DFT results

Crystal	Symmetry	System	Theory	Remark	Result
coherent epitaxial Ru film on Nb(100)	-	3 ML	r2SCAN+rVV10	-	vacuum level relative to the Fermi level 4.19 eV; minimum interatomic distance between the first monolayer and substrate Nb 2.72 Å; net Bader charge per atom of the first layer -0.63 e; abs(ms) per atom in the topmost layer, Hirshfeld partitioning 0.99 μB; first moment of the top layer's d-projected DOS relative to EF -1.37 eV
Ru	P6₃/mmc, no. 194	freestanding (112̄0) thin film (t = 0.68 nm), thickness of 5 atomic planes	PBEsol on rescaled r2SCAN geometries	this method missed its lab check on elements' work functions	workfunction ϕ 4.56 eV
O/TaSi₂(101̄2) adlayer system with atomic O on the Si termination	-	supercell area of 1.53 nm²	rev-vdW-DF2	the surface itself rearranges; may be far too high, as forms that rebuild the surface were set aside	work function Φ at 19.6 nm⁻² 5.40 eV; average net Bader charge on each adsorbate at 19.6 nm^-2 -1.52 e
TiSi	Pnma, no. 62	isolated [010] nanowire with a diameter of 0.45 nm, made, 4 atoms per unit cell, composition Ti₂Si₂	RPBE on rescaled r2SCAN geometries	this method missed its lab check on elements' work functions	workfunction ϕ 3.71 eV
CoSi₂	Fm3̄m, no. 225	isolated [100] nanowire with a diameter of 1.64 nm, made, 90 atoms per unit cell, composition Co₃₀Si₆₀	r2SCAN meta-GGA	this method missed its lab check on elements' work functions; partly reconstructed from the ideal cut	workfunction ϕ 4.65 eV
1,3-CHD/Ir(211)	-	1.09 nm² cell, chd: 1,3-cyclohexadiene	rev-vdW-DF2	a forced packing, past saturation	work function Φ at 3.7 nm⁻² 3.63 eV; average net Bader charge on each adsorbate at 3.7 nm^-2 -0.26 e
Co	P6₃/mmc, no. 194	isolated [21̄1̄0] nanowire with a diameter of 0.98 nm, made, periodic cell containing 18 atoms	DFT (PBEsol)	this method missed its lab check on elements' work functions	workfunction ϕ 4.66 eV
Mo(321) slab with a (CH₃)₃CN adsorbate layer	-	supercell area of 1.67 nm²	rev-vdW-DF2	a forced packing, past saturation	work function Φ at 4.8 nm⁻² 3.22 eV; average net Bader charge on each adsorbate at 4.8 nm^-2 -0.90 e; work function Φ at 5.4 nm⁻² 3.23 eV; average net Bader charge on each adsorbate at 5.4 nm^-2 -0.88 e
adlayer of iPr-amd on Ni/Si-terminated NiSi(111)	-	1.54 nm² cell, iPr-amd: N,N'-diisopropylacetamidinate	rev-vdW-DF2	-	work function Φ at 0.6 nm⁻² 4.18 eV; average net Bader charge on each adsorbate at 0.6 nm^-2 -1.96 e; work function Φ at 1.3 nm⁻² 3.34 eV; average net Bader charge on each adsorbate at 1.3 nm^-2 -0.71 e; work function Φ at 1.9 nm⁻² 2.92 eV; average net Bader charge on each adsorbate at 1.9 nm^-2 -0.75 e
CHC adlayer on Al-terminated Al₃Ti(110)	-	supercell area of 1.4 nm²	rev-vdW-DF2	the surface itself rearranges; lies above a mixture of thinner and denser layers in rev-vdW-DF2	work function Φ at 2.9 nm⁻² 4.07 eV
OH adlayer on Si-terminated NbSi₂(101̄2)	-	supercell area of 1.53 nm²	rev-vdW-DF2	the surface itself rearranges	work function Φ at 7.8 nm⁻² 3.82 eV; average net Bader charge on each adsorbate at 7.8 nm^-2 -0.80 e; work function Φ at 9.8 nm⁻² 3.65 eV; average net Bader charge on each adsorbate at 9.8 nm^-2 -0.81 e; work function Φ at 11.7 nm⁻² 3.66 eV; average net Bader charge on each adsorbate at 11.7 nm^-2 -0.81 e
bare tungsten(110)	-	full inhibitor layer of benzenethiol (bound by PhSH → C6H5* + S* + ½ H2), grafting density 2.0 molecules/nm², 1.48 nm² simulation cell	r2SCAN+rVV10	the first product reacted further; this form may be reached only by further steps	electronic work function (eWF) 3.99 eV
TiN	Fm-3m	free-standing 3.06 nm thick (111) film, 25 atomic layers, both faces Ti-terminated	RPBE on rescaled r2SCAN geometries	this method missed its lab check on elements' work functions	workfunction ϕ 4.34 eV
layer of P adatoms on the (110) surface of CoAl with mixed Al-Co termination	-	supercell area of 0.91 nm²	rev-vdW-DF2	-	work function Φ at 1.1 nm⁻² 5.09 eV; average net Bader charge on each adsorbate at 1.1 nm^-2 -0.64 e; work function Φ at 4.4 nm⁻² 5.32 eV; average net Bader charge on each adsorbate at 4.4 nm^-2 -0.67 e; work function Φ at 5.5 nm⁻² 5.44 eV; average net Bader charge on each adsorbate at 5.5 nm^-2 -0.63 e
RuAl	Pm3̄m, no. 221	freestanding (110) thin film (t = 2.95 nm), thickness of 14 atomic planes	PBEsol on rescaled r2SCAN geometries	this method missed its lab check on elements' work functions	workfunction ϕ 4.82 eV
Al	Fm3̄m, no. 225	freestanding (111) thin film (t = 2.3 nm), thickness of 10 atomic planes	PBEsol on rescaled r2SCAN geometries	this method missed its lab check on elements' work functions	workfunction ϕ 4.07 eV
layer of adsorbed CHC on N-terminated ε-TaN(101̄1)	-	supercell area of 1.12 nm²	rev-vdW-DF2	the surface itself rearranges; at best metastable in rev-vdW-DF2; lies above a mixture of thinner and denser layers in rev-vdW-DF2	work function Φ at 8.0 nm⁻² 4.27 eV; average net Bader charge on each adsorbate at 8.0 nm^-2 -0.52 e
single Fe atom on freestanding 1H-TaS₂ monolayer with one S vacancy in the top S layer	-	adsorbed state reached from the upper face, periodic substrate layer of 47 atoms	rev-vdW-DF2	-	WF, atom side 5.79 eV
coherent epitaxial Ta film on Os(0001)	-	2 ML	r2SCAN+rVV10	-	vacuum level relative to the Fermi level 5.46 eV; minimum interatomic distance between the first monolayer and substrate Os 2.83 Å; net Bader charge per atom of the first layer 0.42 e; abs(ms) per atom in the topmost layer, Hirshfeld partitioning 0.00 μB; first moment of the top layer's d-projected DOS relative to EF 1.05 eV
EtCp adlayer on Al/Ni-terminated NiAl(110)	-	supercell area of 1.64 nm²	rev-vdW-DF2	-	work function Φ at 2.4 nm⁻² 3.61 eV; average net Bader charge on each adsorbate at 2.4 nm^-2 -0.79 e; work function Φ at 4.3 nm⁻² 3.59 eV; average net Bader charge on each adsorbate at 4.3 nm^-2 -0.65 e
C₂H₄* on Si-terminated IrSi(011) (axis setting b < a < c)	-	supercell area of 1.57 nm²	rev-vdW-DF2	lies above a mixture of thinner and denser layers in rev-vdW-DF2	work function Φ at 1.9 nm⁻² 4.55 eV; average net Bader charge on each adsorbate at 1.9 nm^-2 -0.73 e; work function Φ at 2.5 nm⁻² 4.46 eV; average net Bader charge on each adsorbate at 2.5 nm^-2 -0.74 e; work function Φ at 3.8 nm⁻² 4.29 eV; average net Bader charge on each adsorbate at 3.8 nm^-2 -0.73 e
Pt	Fm-3m	free-standing 0.46 nm diameter [110] nanowire, 3 atoms per repeat	DFT (PBEsol)	this method missed its lab check on elements' work functions	workfunction ϕ 5.36 eV
TiSi₂	Fddd, no. 70	freestanding (010) thin film (t = 0.62 nm), a < b < c, 9 atomic layers thick, both surfaces Si-terminated and cut 0.72 Å above the next Ti layer, ordered Cl adlayer of 4.9 atoms/nm² on the top surface	PBEsol on rescaled r2SCAN geometries	this method missed its lab check on elements' work functions	WF (avg. of top and bottom faces) 4.83 eV
coherent epitaxial Ru film on Au(111)	-	1-monolayer film	r2SCAN+rVV10	-	vacuum level relative to the Fermi level 4.98 eV; minimum interatomic distance between the first monolayer and substrate Au 2.78 Å; net Bader charge per atom of the first layer 0.12 e; abs(ms) per atom in the topmost layer, Hirshfeld partitioning 1.92 μB; first moment of the top layer's d-projected DOS relative to EF -1.08 eV
Ni2Si	Pnma	free-standing 0.57 nm diameter [010] nanowire, 9 atoms per repeat, as Ni6Si3	RPBE on rescaled r2SCAN geometries	this method missed its lab check on elements' work functions	workfunction ϕ 4.39 eV
Sn single atom on pristine 1T-phase TiS₂ monolayer, free-standing	-	as-landed position, N_sheet = 48 with PBC	r2SCAN+rVV10	-	WF, atom side 5.06 eV
single Cu atom on free-standing ML 1T-TiS₂ with a top-bottom S vacancy pair at the shortest possible separation	-	as-landed position, N_sheet = 46 with PBC	r2SCAN+rVV10	-	WF, atom side 5.55 eV
RhSi	P213	free-standing 1.16 nm diameter [110] nanowire, 54 atoms per repeat, as Rh27Si27	PBEsol on rescaled r2SCAN geometries	this method missed its lab check on elements' work functions	workfunction ϕ 4.78 eV
OH adsorbed on Co/Si-terminated CoSi(100)	-	supercell area of 1.17 nm²	rev-vdW-DF2	-	work function Φ at 0.9 nm⁻² 4.69 eV; average net Bader charge on each adsorbate at 0.9 nm^-2 -0.77 e; work function Φ at 3.4 nm⁻² 4.56 eV; average net Bader charge on each adsorbate at 3.4 nm^-2 -0.77 e; work function Φ at 5.1 nm⁻² 4.60 eV; average net Bader charge on each adsorbate at 5.1 nm^-2 -0.77 e
coherent epitaxial Zr film on Mo(100)	-	1-monolayer film	r2SCAN+rVV10	the slab's magnetism may be an artefact	vacuum level relative to the Fermi level 3.91 eV; minimum interatomic distance between the first monolayer and substrate Mo 2.83 Å; net Bader charge per atom of the first layer 0.71 e; abs(ms) per atom in the topmost layer, Hirshfeld partitioning 0.24 μB; first moment of the top layer's d-projected DOS relative to EF 1.31 eV
coherent epitaxial Zn film on Al(100)	-	3 ML	r2SCAN+rVV10	-	vacuum level relative to the Fermi level 4.33 eV; minimum interatomic distance between the first monolayer and substrate Al 2.76 Å; abs(ms) per atom in the topmost layer, Hirshfeld partitioning 0.00 μB
RhAl	Pm3̄m, no. 221	freestanding (110) thin film (t = 0.42 nm), thickness of 2 atomic planes	r2SCAN meta-GGA	this method missed its lab check on elements' work functions	workfunction ϕ 4.83 eV